Q: What does ωB97M-V//ωB97X-D3(BJ) give for gaseous RhF2(OH) (name: difluoro(hydroxo)rhodium)?
A: The Rh(4d) character of the hole left by vertical ionisation is 72 %, the Rh(5s) character of the hole left by vertical ionisation is 10 %, the O(2p) character of the hole left by vertical ionisation is 9 %, the F(2p) character of the hole left by vertical ionisation is 7 % and the r_rms (ionized orbital, vertical ionization) is 1.2 angstrom.

Task: estimate the ωB97M-V//ωB97X-D3(BJ) result for gaseous Rh(OAc)2 (name: bis(acetato)rhodium).
Answer: Rh(4d) character of the hole left by vertical ionisation 85 %, O(2p) character of the hole left by vertical ionisation 15 % and r_rms (ionized orbital, vertical ionization) 1.2 angstrom

Task: estimate the ωB97M-V//ωB97X-D3(BJ) result for gaseous Rh(OMe)3 (name: trimethoxorhodium).
Answer: Rh(4d) character of the hole left by vertical ionisation 72 %, O(2p) character of the hole left by vertical ionisation 11 %, Rh(5s) character of the hole left by vertical ionisation 11 % and r_rms (ionized orbital, vertical ionization) 1.4 angstrom

Task: estimate the ωB97M-V//ωB97X-D3(BJ) result for gaseous Rh(SiH3)(CO) (name: carbonyl(silyl)rhodium).
Answer: Rh(4d) character of the hole left by vertical ionisation 78 %, Rh(5s) character of the hole left by vertical ionisation 10 %, Si(3p) character of the hole left by vertical ionisation 6 % and r_rms (ionized orbital, vertical ionization) 1.3 angstrom

Task: estimate the ωB97M-V//ωB97X-D3(BJ) result for gaseous RhCl (name: rhodium monochloride).
Answer: Rh(4d) character of the hole left by vertical ionisation 50 %, Cl(3p) character of the hole left by vertical ionisation 49 % and r_rms (ionized orbital, vertical ionization) 1.6 angstrom

Task: estimate the ωB97M-V//ωB97X-D3(BJ) result for gaseous Rh(OAc) (name: (acetato)rhodium).
Answer: Rh(4d) character of the hole left by vertical ionisation 96 %, O(2p) character of the hole left by vertical ionisation 4 % and r_rms (ionized orbital, vertical ionization) 1.0 angstrom

Task: estimate the ωB97M-V//ωB97X-D3(BJ) result for gaseous Rh(dmae)2 (name: bis(2-dimethylaminoethoxo)rhodium).
Answer: Rh(4d) character of the hole left by vertical ionisation 74 %, Rh(5s) character of the hole left by vertical ionisation 11 %, O(2p) character of the hole left by vertical ionisation 8 % and r_rms (ionized orbital, vertical ionization) 1.4 angstrom

Task: estimate the ωB97M-V//ωB97X-D3(BJ) result for gaseous Rh(PMe3) (name: (trimethylphosphine)rhodium).
Answer: Rh(4d) character of the hole left by vertical ionisation 55 %, Rh(5s) character of the hole left by vertical ionisation 30 %, P(3p) character of the hole left by vertical ionisation 11 % and r_rms (ionized orbital, vertical ionization) 1.6 angstrom

Q: What does ωB97M-V//ωB97X-D3(BJ) give for gaseous RhF4 (name: rhodium tetrafluoride)?
A: The Rh(4d) character of the hole left by vertical ionisation is 73 %, the F(2p) character of the hole left by vertical ionisation is 16 %, the Rh(5s) character of the hole left by vertical ionisation is 9 % and the r_rms (ionized orbital, vertical ionization) is 1.1 angstrom.

Task: estimate the ωB97M-V//ωB97X-D3(BJ) result for gaseous RhCp(PF3) (name: (cyclopentadienyl)(trifluorophosphine)rhodium) (remark: a ground state's spin is unsure).
Answer: Rh(4d) character of the hole left by vertical ionisation 51 %, C(2p) character of the hole left by vertical ionisation 38 %, P(3p) character of the hole left by vertical ionisation 6 % and r_rms (ionized orbital, vertical ionization) 1.8 angstrom

Q: What does ωB97M-V//ωB97X-D3(BJ) give for gaseous Rh(SiH3)(CO)2 (name: dicarbonyl(silyl)rhodium)?
A: The Rh(4d) character of the hole left by vertical ionisation is 78 %, the Rh(5s) character of the hole left by vertical ionisation is 12 %, the Si(3p) character of the hole left by vertical ionisation is 6 % and the r_rms (ionized orbital, vertical ionization) is 1.3 angstrom.